DFT results

DFT (PBE) run on ordered Hf₀.₅Zr₀.₅O₂ (P2₁/m, monoclinic), (010) biaxial strain, ε_∥ = -1.5%, ε_⊥ = 0 finished: average nearest-neighbour interatomic distance = 2.065 angstrom, min. Hf–1NN distance = 2.055 angstrom, longest Hf–neighbour distance in the first coordination sphere = 2.070 angstrom